Simulation summary

amorphous hydrogenated silicon carbide (a-SiC:H) containing 42 at.% hydrogen (Si40C44H60 model), one HCl molecule
functional: transition-state theory on r2SCAN on r2SCAN+rVV10 geometries
remark: not checked against measurements; the glass is a bond-switching model; for the intact gas, which may also react with the glass; uncertain by an order of magnitude or more; a real film may be far more permeable; in some cells a lower path may be missing, or the gas reacts beyond the saddle
common logarithm of the infinite-dilution permeability in mol m⁻¹ s⁻¹ Pa⁻¹ at T = 25 °C (median of 5 supercells): -57.8
common logarithm of the infinite-dilution permeability in mol m⁻¹ s⁻¹ Pa⁻¹ at T = 200 °C (median of 5 supercells): -42.2
common logarithm of the infinite-dilution permeability in mol m⁻¹ s⁻¹ Pa⁻¹ at T = 400 °C (median of 5 supercells): -34.3

amorphous SiCN:H with a hydrogen content of 21 at.% (simulation cell Si46N32C26H28), one triplet O2 molecule
functional: transition-state theory on rev-vdW-DF2 on r2SCAN+rVV10 geometries
remark: not checked against measurements; the glass is a bond-switching model; the search can miss sites where the gas takes an electron or reacts; for the intact gas, which may also react with the glass; may be too low, as a cell with no path isn't counted; uncertain by an order of magnitude or more; a real film may be far more permeable; in some cells another electronic state may be lower
common logarithm of the infinite-dilution permeability in mol m⁻¹ s⁻¹ Pa⁻¹ at T = 25 °C (median of 3 supercells): -35.8
common logarithm of the infinite-dilution permeability in mol m⁻¹ s⁻¹ Pa⁻¹ at T = 200 °C (median of 3 supercells): -28.3
common logarithm of the infinite-dilution permeability in mol m⁻¹ s⁻¹ Pa⁻¹ at T = 400 °C (median of 3 supercells): -24.4